Computed values

At the HSE06 on r2SCAN geometries level, a Zn atom (bonded to 4 O at 1.94 to 2.04 Å) in amorphous In-Ga-Zn oxide (In:Ga:Zn = 2:1:2) (defect-free, quenched sample 4) (remark: such values missed their lab check; a learned potential made the glass) shows a ⁶⁷Zn quadrupole coupling C_Q (eQV_zz/h) of -17.4 MHz.
At the r2SCAN+rVV10 level, the reaction AlCl* + F* + SiCl4(g) → AlCl2* + SiFCl3(g) at a top Al atom (originally bonded to 2 O and 2 F) on amorphous Al2O3 with 7.2 F per nm² (1.11 nm² cell) (remark: not checked against measurements; a state may be metastable; one patch of a glass that a learned potential made; the surface is metastable, as it has a lower form) shows a reaction energy of ligand uptake of -0.14 eV.
According to r2SCAN+rVV10, the reaction benzaldehyde → C7H5O* + H* (by C-H scission) on clean Ru(0001) (surface cell area 1.01 nm²) (remark: not checked against measurements) has a reaction energy to the adsorbed products, relative to the separated reactants of -3.93 eV.
At the transition-state theory on optB88-vdW//r2SCAN+rVV10 level, the reaction [C4H9O3P]H* + Ru(EtCp)(dmpd) → [C4H9O3P]Ru(EtCp)* + Hdmpd (Ru(EtCp)(dmpd) = (2,4-dimethylpentadienyl)(ethylcyclopentadienyl)ruthenium) at a full inhibitor layer of butylphosphonic acid (bound by BuPO3H2 + OH* → PC4H10O3* + H2O; 0.7 per nm²) on methylated amorphous SiO2 (a model of SiOCH), with 2.8 Si-CH3 and 1.4 OH per nm² (1.45 nm² cell, gas at 10 Pa) (remark: not checked against measurements; one patch of a glass that a learned potential made; the slab may have a lower form; with estimated vibrations) shows an Arrhenius desorption energy E_des of the gaseous product, T = 250 °C of 1.00 eV and a log10 of the desorption rate constant of the gaseous product in s⁻¹ at 250 °C of 10.1.
At the r2SCAN-D4//ωB97X-D3(BJ) level, gas-phase SiH₄ activation by Ir(acac)(cod) leading to the oxidative addition product IrH(SiH₃)(acac)(cod) (acac: acetylacetonate, cod: 1,5-cyclooctadiene) (remark: the same calculation in ωB97M-V missed its lab check on transition metals' reaction enthalpies) shows an enthalpy change from reactants to products at 298 K of -42.5 kJ/mol.
According to GGA-PBEsol, diffusion of interstitial Pt in β-Ga₂O₃ (path: the lowest for long-range travel along one line, charge 0) (remark: not checked against measurements) has a migration energy barrier of 0.87 eV, a ΔVm (> 0 if the migration barrier rises under compression) of 2.2 Å3, a strain derivative of the migration barrier for biaxial strain in the (001) plane (tensile positive) of -26 meV/% and a strain coefficient of the migration energy under uniaxial tension along [100] of -7 meV/%.
At the GGA-PBEsol level, Al 3-atom cluster supported on TiN(111) with a complete O layer occupying the next layer of N sites (lowest-energy structure found, unreacted with the surface) (remark: the same calculation in r2SCAN+rVV10 missed its lab check; an idealized termination) shows an Eb/n relative to isolated adatoms (positive = attractive) of -0.14 eV, a binding energy of one atom to the rest of the adsorbed cluster, relative to an isolated adatom (positive if bound) of -0.23 eV, a formation energy per metal atom (reference: bulk metal) of 0.21 eV and an average energy per atom needed to remove all atoms of the cluster from the surface to vacuum as free atoms of 3.60 eV.
According to HSE, the vacancy–P complex (V(O)–P(Si)) in hafnon (HfSiO₄) (lowest-energy configuration for each charge state) (remark: a charge isn't stable at this strain; not checked against measurements) has a (-1/-3) charge transition level above the VBM at +2% biaxial strain in the (001) plane of 5.669 eV.
At the rev-vdW-DF2//r2SCAN+rVV10 level, AlHMe2 adsorbed on Si(100)-(2×1), with one H on each dimer atom (coverage 0.85 per nm², intact) (remark: not checked against measurements; counts from the monomer, though the vapour can be largely dimers; at best metastable, as a reacted form is lower in r2SCAN+rVV10) shows an adsorbate binding energy Eb (more negative = stronger binding) of -0.65 eV.
According to LAK on r2SCAN geometries, an In atom (bonded to 4 O; to 5 O without the defect; 3.86 Å from the defect) at interstitial H (charge -1; as H on metal; nearest metals Ga at 1.6 Å, Zn at 1.7 Å, Ga at 3.1 Å, Ga at 3.1 Å and Ga at 3.1 Å) in low-density amorphous InGaZnO₄ (5.53 g/cm³) (remark: such values missed their lab check, which had only other elements; a learned potential made the glass; usually not the lowest form at this charge) has a ¹¹⁵In NQCC (C_Q) of 262 MHz.
At the r²SCAN level, an O atom (bonded to 1 In, 1 Ga and 2 Zn; 2.83 Å from the defect) at an O vacancy (charge 0; the missing O was bonded to 2 In and 2 Zn; nearest metals Zn at 1.6 Å, In at 1.9 Å, In at 2.2 Å, Zn at 2.4 Å and In at 3.5 Å) in a-In–Ga–Zn–O with cation ratio In:Ga:Zn = 2:1:1 (remark: not checked against measurements; a learned potential made the glass; with the core hole its sign may differ) shows an O 1s binding energy shift in the initial-state approximation, relative to the O mean in the pristine film of 0.61 eV and an O 1s binding energy shift without final-state effects, relative to the same atom in the absence of the defect of 0.18 eV.
At the LAK on r2SCAN geometries level, an In atom (neighbours O at 2.02, 2.08, 2.08, 2.11 and 2.31 Å; nearest metal Ga at 3.05 Å; 4.03 Å from the defect) at an O vacancy (charge +1; the missing O was bonded to 2 In, 1 Ga and 1 Zn; nearest metals Ga at 1.6 Å, In at 2.2 Å, In at 2.3 Å, Zn at 2.6 Å and Ga at 3.2 Å) in a-In–Ga–Zn–O with cation ratio In:Ga:Zn = 3:1:1 (remark: a learned potential made the glass; the structure isn't a minimum in HSE06; it may ionize in a larger cell; this form is never the stable one in HSE06) shows a l = 0 component of the spin population in the atom's PAW augmentation sphere of 0.002 electrons, a p-electron spin moment of the atom within its PAW sphere of -0.001 electrons and a d-orbital spin population in the atom's PAW sphere of 0.000 electrons.
According to HSE06 + Boltzmann transport with a constant mean free path, LaCu2Sn2 [P4/nmm] (r2SCAN structure) (remark: the same calculation in r2SCAN missed its lab check) has an ordinary RH (B ∥ a, B → 0, 295 K) of 5.38 ×10⁻¹⁰ m³/C, a RH (ordinary, B → 0, B ∥ c, T = 295 K, negative if electron-like) of 4.77 ×10⁻¹⁰ m³/C and an orientation-averaged normal Hall coefficient at 295 K (low field, negative for n-type conduction) of 5.18 ×10⁻¹⁰ m³/C.
At the r2SCAN+rVV10 level, vacancy-compensated Sr-doped Pca2₁ HfO₂, Sr on 3.12% of cation sites and vacancies on 1.56% of O sites (ε = -2% (biaxial), (001) film, Hf₃₁SrO₆₃ SQS supercell, uniform P reversal, spacer and polar layers trading places) shows a transition-state cell volume normalized per cation site of 32.48 Å3 and a calculated band gap (at the transition state) of 4.45 eV.
According to ωB97X-D3(BJ), gaseous Nb(NMe2)3⁺ (doublet, cation of: tris(dimethylamido)niobium) has a Hirshfeld atomic charge of Nb of 0.78 e, a q_Hirshfeld per NMe2 ligand of 0.07 e, a spin population (Hirshfeld) of the niobium atom of 0.97 and a spin population per NMe2 group (Hirshfeld) of 0.01.
At the PBEsol on r2SCAN geometries level, Pd diffusing by the vacancy mechanism in NiAl [Pm-3m] (Al-site substitutional–vacancy pair, vacancy also on the Al site) (remark: not checked against measurements) shows a solute–vacancy binding energy (positive = attractive) of 0.27 eV.